Computed values

Formula; System; Method; Remark; Binding energy E_b of the oxygen 1s level with respect to the vacuum level of the surface without adsorbates (calibrated to one measured line) [eV]; E_B(O 1s) − E_B(substrate O 1s) [eV]
amorphous HfO2 with a surface OH density of 6.7 nm⁻²; "surface O atom (bonded to 2 H and Hf; donating an H bond to O; 1.2 Å below the adsorbate-free surface's top heavy atom) beside reacted GeCl4 (split into Cl3Ge (on O) and Cl (on Hf)), coverage = 0.84/nm2"; HSE06 ΔSCF on r2SCAN+rVV10 geometries; "its lab check passed, but had no case like this; one small patch, and a learned potential made the glass; other products may be lower"; 538.12; 3.77